Calculated properties

At the r2SCAN+rVV10 level, P63/mmc Hf2S(0001) on R-3m NaInSe2(10-14) shows a shortest distance across the interface of 2.62 angstrom and an interfacial dipole energy of 0.906 eV. According to r2SCAN+rVV10, Pmmn CuTe(001) on Fm-3m KBr(100) has a shortest distance across the interface of 3.90 angstrom and an interfacial dipole energy of 0.122 eV. At the r2SCAN+rVV10 level, HoAs(100) grown on Ba₂ZnAs₂(110) shows a shortest distance across the interface of 3.41 angstrom and an interfacial dipole energy of 1.58 eV. According to r2SCAN+rVV10, Fm-3m TiN(100) on F-43m BN(110) has a shortest distance across the interface of 2.63 angstrom and an interfacial dipole energy of -1.03 eV. According to r2SCAN+rVV10, Si(111) grown on RbErO₂(101̄4) has a shortest distance across the interface of 1.68 angstrom. According to r2SCAN+rVV10, NiGe(101) grown on Ca₄P₂O(001), coincidence cell 2 has a shortest distance across the interface of 2.43 angstrom and an interfacial dipole energy of 2.23 eV. At the r2SCAN+rVV10 level, TaB₂(0001) grown on ScAlN₂(010) [wurtzite (10-10)] shows a shortest distance across the interface of 2.15 angstrom and an interfacial dipole energy of 3.07 eV. According to r2SCAN+rVV10, Fm-3m Pt(111) on R-3c GaF3(0001) has a shortest distance across the interface of 2.16 angstrom and an interfacial dipole energy of -1.77 eV.